Within r2SCAN+rVV10, a surface O atom (bonded to 2 Sn, and to Ga of the adsorbate; 0.7 Å below the adsorbate-free surface's top heavy atom) beside the adsorbed product of the step O-GaEt2* + H2O → O-GaEt(OH)* + C2H6 (earlier: GaEt3 binds at O-H and loses Et as C2H6) on hydroxylated rutile SnO2(110), with 4.7 terminal OH and 4.7 bridging OH per nm² (coverage 0.78 per nm²) (remark: the product may have lower forms) is found to have a bond length O-Sn of 2.06 Å and a bond length O-Ga (to the adsorbate) of 1.91 Å.